1. a free-standing (100) film of 6 cation layers cut from rutile (P42/mnm) TiO2, 2×2 cell, with 3 × (O replaced by 2 F) on each face per 54 Å² cell: r²SCAN+rVV10 (remark: not checked against measurements; these methods wrongly put other TiO2 phases below rutile) energy relative to the bulk rutile (P42/mnm) phase and free HF and H2O at 0 K -77.4 meV per cation